First-principles data

SnGe3Se3Te in No. 6 | LDA | CBM effective mass 0.43 m_0
Al3GaTe6 in No. 1 | r2SCAN | CBM effective mass 0.32 m_0
SrCu2GeS3Se in P1 | MS0 | CBM effective mass 0.48 m_0
Cd2Zn3S3Se2 in No. 160 | PBEsol | CBM effective mass 0.11 m_0
InS3 in No. 1 | HLE17 | CBM effective mass 0.54 m_0
CdIn2S2Se2 in No. 5 | r2SCAN | CBM effective mass 0.18 m_0
KCd2InTe3Se in No. 8 | r2SCAN | CBM effective mass 0.14 m_0
GaAl2As3 in No. 21 | LDA (remark: doubtful) | CBM effective mass 0.14 m_0